At the harmonic transition-state theory on r²SCAN+rVV10//rev-vdW-DF2 level, HCOOH* dissociation into HCO* and OH* on Rh(111) with 3.0 preadsorbed CH2CHCH2 per nm² (cell cross-section 1.01 nm^2) (remark: the same calculation in rev-vdW-DF2 missed its lab check on clean surfaces' barriers; the slab's lower magnetic state isn't used) shows a log10 k_fwd (s⁻¹) at 200 °C of 10.9, a log10 k_fwd (s⁻¹) at 300 °C of 11.2, a log10 k_fwd (s⁻¹) at 400 °C of 11.4 and a log10 of the backward rate constant in site⁻¹ s⁻¹ at 300 °C and unit coverages of 7.6.
According to harmonic transition-state theory on r²SCAN+rVV10//rev-vdW-DF2, NHNH* dissociation to NHN* + H* at the (10-15) surface of ruthenium (remark: the same calculation in rev-vdW-DF2 missed its lab check on barriers) has a log10 k_fwd (s⁻¹) at 200 °C of 4.4, a log10 k_fwd (s⁻¹) at 300 °C of 6.0, a log10 k_fwd (s⁻¹) at 400 °C of 7.1, a log10 of the backward rate constant in site⁻¹ s⁻¹ at 300 °C and unit coverages of -0.2 and a log₁₀ of the surface reaction probability per collision from the gas phase at 300 °C of 0.0.
According to harmonic transition-state theory on r²SCAN+rVV10//rev-vdW-DF2, the reaction Si3H8* → SiH3SiH2SiH2* + H* on Si-terminated TiSi(210) (axes b < c < a) (remark: the same calculation in rev-vdW-DF2 missed its lab check on barriers; an adsorbate has partly split; it probably has a faster way to split) has a log10 k_fwd (s⁻¹) at 200 °C of 11.5, a log10 k_fwd (s⁻¹) at 300 °C of 11.7, a log10 k_fwd (s⁻¹) at 400 °C of 11.9 and a log10 of the backward rate constant in site⁻¹ s⁻¹ at 300 °C and unit coverages of 8.7.
According to harmonic transition-state theory on rev-vdW-DF2, the dissociation of Ta(NH2)Cl4* into Ta(NH2)Cl3* and Cl* on N-terminated ε-TaN(10-11) (remark: this method missed its lab check on barriers; a bond is so stretched that an adsorbate may be little more than its pieces) has a log10 k_fwd (s⁻¹) at 200 °C of 11.8, a log10 k_fwd (s⁻¹) at 300 °C of 11.9 and a log10 k_fwd (s⁻¹) at 400 °C of 12.0.
At the harmonic transition-state theory on r²SCAN+rVV10//rev-vdW-DF2 level, SiSiSi* dissociation to Si2* + Si* at the (110) surface of molybdenum (remark: the same calculation in rev-vdW-DF2 missed its lab check on barriers; no saddle, as the path falls straight to the products) shows a log10 k_fwd (s⁻¹) at 200 °C of 6.0, a log10 k_fwd (s⁻¹) at 300 °C of 7.1, a log10 k_fwd (s⁻¹) at 400 °C of 7.9 and a log10 of the backward rate constant in site⁻¹ s⁻¹ at 300 °C and unit coverages of 5.5.
At the harmonic transition-state theory on rev-vdW-DF2 level, the dissociation of adsorbed SiHN(CH3)2 into adsorbed N(CH3)2 and adsorbed SiH on the Ru/Si-terminated (110) surface of CsCl-type RuSi (remark: this method missed its lab check on barriers) shows a log10 k_fwd (s⁻¹) at 200 °C of 2.0, a log10 k_fwd (s⁻¹) at 300 °C of 4.0, a log10 k_fwd (s⁻¹) at 400 °C of 5.4 and a log10 of the backward rate constant in site⁻¹ s⁻¹ at 300 °C and unit coverages of 11.5.
According to harmonic transition-state theory on optB88-vdW//rev-vdW-DF2, dissociation of adsorbed AlH3(N(CH3)3) into adsorbed AlH2(N(CH3)3) and an adsorbed H atom on the (111) surface of Cu (remark: the same calculation in rev-vdW-DF2 missed its lab check on barriers; it probably has a faster way to split) has a log10 k_fwd (s⁻¹) at 200 °C of 12.3, a log10 k_fwd (s⁻¹) at 300 °C of 12.5, a log10 k_fwd (s⁻¹) at 400 °C of 12.6, a log10 of the backward rate constant in site⁻¹ s⁻¹ at 300 °C and unit coverages of 11.6 and a log₁₀ of the surface reaction probability per collision from the gas phase at 300 °C of 0.0.
At the harmonic transition-state theory on optB88-vdW//rev-vdW-DF2 level, SiF2CH3* → CH3* + SiF2* on Si-terminated tetragonal MoSi2(112) (remark: the same calculation in rev-vdW-DF2 missed its lab check on barriers; only an estimate, as no saddle converged) shows a log10 k_fwd (s⁻¹) at 200 °C of 1.9, a log10 k_fwd (s⁻¹) at 300 °C of 3.6, a log10 k_fwd (s⁻¹) at 400 °C of 4.9 and a log10 of the backward rate constant in site⁻¹ s⁻¹ at 300 °C and unit coverages of 3.8.
At the harmonic transition-state theory on optB88-vdW//rev-vdW-DF2 level, Ti(NH)I4* dissociation into TiI4* and NH* on the N/Ti-terminated TiN(100) surface (remark: the same calculation in rev-vdW-DF2 missed its lab check on barriers; the saddle has no imaginary mode on a rigid slab) shows a log10 k_fwd (s⁻¹) at 200 °C of -10.1, a log10 k_fwd (s⁻¹) at 300 °C of -6.2 and a log10 k_fwd (s⁻¹) at 400 °C of -3.5.
According to harmonic transition-state theory on RPBE//rev-vdW-DF2, surface decomposition of N(CH3)2* to CH3NCH2* + H* on the Al termination of RuAl(100) has a log10 k_fwd (s⁻¹) at 200 °C of 2.6, a log10 k_fwd (s⁻¹) at 300 °C of 4.5, a log10 k_fwd (s⁻¹) at 400 °C of 5.9 and a log10 of the backward rate constant in site⁻¹ s⁻¹ at 300 °C and unit coverages of 7.3.
At the harmonic transition-state theory on RPBE//rev-vdW-DF2 level, the reaction Ni(tmeda)Cl* → Ni(tmeda)* + Cl* on Al/Ni-terminated NiAl(110) (tmeda: tetramethylethylenediamine) (remark: no saddle, as the path falls straight to the products) shows a log10 k_fwd (s⁻¹) at 200 °C of 11.4, a log10 k_fwd (s⁻¹) at 300 °C of 11.7, a log10 k_fwd (s⁻¹) at 400 °C of 11.8 and a log10 of the backward rate constant in site⁻¹ s⁻¹ at 300 °C and unit coverages of 10.6.
At the harmonic transition-state theory on r²SCAN+rVV10//rev-vdW-DF2 level, surface decomposition of AlClI2* to AlI2* + Cl* on the Al termination of Al3Ta(110) (remark: the same calculation in rev-vdW-DF2 missed its lab check on barriers; no saddle was found on the path) shows a log10 k_fwd (s⁻¹) at 200 °C of 8.6, a log10 k_fwd (s⁻¹) at 300 °C of 9.5, a log10 k_fwd (s⁻¹) at 400 °C of 10.2, a log10 of the backward rate constant in site⁻¹ s⁻¹ at 300 °C and unit coverages of 13.1 and a log₁₀ of the surface reaction probability per collision from the gas phase at 300 °C of 0.0.